Calculated properties

According to r²SCAN+rVV10, the reaction Si-CH3 + H2S → Si-SH + CH4 of one molecule with one Si-CH3 bond in hydrogenated amorphous silicon carbide (SiC:H) with 42% H (modelled as Si40C44H60) (at one 1.89 Å bond picked for a low product, with the attacked Si bonded to 4 C, and the leaving C to 3 H and 1 Si at angles of 104°, 109° and 122° to the bond) (remark: the glass is a bond-switching model) has a zero-point vibrational energy correction for the pre-reactive complex with respect to the separated molecule and glass of 0.07 eV and a ZPE correction to the reaction energy (relative to the free gas and the empty glass, by-product removed to the gas phase) of 0.07 eV.
At the r²SCAN with HSE06 band edges level, Br on O's site in cubic Sc2O3 (space group Ia-3) (remark: a further charge may be stable; the carriers may be the host's own; a charge may not be stable; this method missed its lab check) shows a maximum stable charge state, q<sub>max</sub> of 5 e.
At the optB88-vdW//rev-vdW-DF2 level, the reaction SiH* → H* + Si* on Si-terminated Mo3Si(110) precovered with 14.8 Si per nm² (surface cell area 1.35 nm²) (remark: the same calculation in rev-vdW-DF2 missed its lab check on clean surfaces' barriers; an adsorbed state may be short-lived; the layer has a lower arrangement that the search missed) shows an activation energy from the adsorbed reactant of 0.69 eV.
According to PBEsol on rescaled r²SCAN geometries, S trapped at a vacancy of Si in Ni3Si (space group Pm-3m) (remark: not checked against measurements; the small cell strains the interstitial, raising its energy) has a log10 of the vacancy concentration per host atom required to trap 50% of the S at 100 °C of -77.4, a log10 of the vacancy concentration per host atom required to trap 50% of the S at 400 °C of -43.3 and a log10 of the vacancy concentration per host atom required to trap 50% of the S at 800 °C of -27.5.
According to r²SCAN ΔSCF on r²SCAN+rVV10 geometries, an F atom (in a molecule with no bond to the surface; bonded to Br; accepting 2 H bonds from O; one of 2 alike) of intact adsorbed BrF3 on hydroxylated α-cristobalite SiO<sub>2</sub>(101) (single silanols, 4.9 OH/nm²) (adsorbate coverage of 0.61 per nm²) (remark: its lab check passed, but had no case like this) has a F 1s binding energy (referenced to the vacuum level of the adsorbate-free surface, calibrated to one measured line) of 690.73 eV.
At the r²SCAN-D4/SMD//B3LYP-D4 level, the aqueous-phase F⁻ attack that cleaves the Si–N bond of the SiN_x model cluster Si(OH)<sub>3</sub>-NHSiH<sub>3</sub> (6 additional explicit water molecules, 1 M etchant, associative mechanism) (remark: this method missed its lab check) shows a relative Gibbs energy of the pre-reactive complex (25 °C, separated reactants as zero) of -2.4 kJ/mol, a ΔG of TS1 for Si-F bond formation at 25 °C with respect to the separate reactants of 28.6 kJ/mol, a Gibbs energy change from the separated reactants to the first intermediate (adduct) at 25 °C of 18.2 kJ/mol, a Gibbs free energy change from the isolated reactants to the second transition state (hydrogen transfer) at 25 °C of 34.3 kJ/mol, a Gibbs free energy of the second intermediate (adduct) relative to the separated reactants at 25 °C of 30.0 kJ/mol and a relative Gibbs energy of intermediate 3 (adduct, 25 °C, separated reactants = 0) of 19.7 kJ/mol.
At the binary-encounter-Bethe (BEB) theory on Hartree-Fock orbitals with an ωB97M-V threshold level, gaseous AlCl2(OEt) (name: dichloro(ethoxo)aluminium) (remark: this method missed its lab check) shows a maximum total electron ionization cross section σ<sub>max</sub> of 14.9 Å².
At the rev-vdW-DF2 level, an ordered monolayer of the phosphonic acid C2H7O3P (R-PO(OH)2 → RPO3H* + ½ H2, R = ethyl) on bare Al(111) surface (3.63 molecules/nm², 1 per cell) (remark: not checked against measurements; a thicker slab binds a little more weakly) shows an energy change per molecule on reaction of the gas with the uncoated surface (negative if energy is released) of -2.65 eV and an area-normalised energy of reaction between the uncoated substrate and the vapour (negative when exothermic) of -9.6 eV/nm².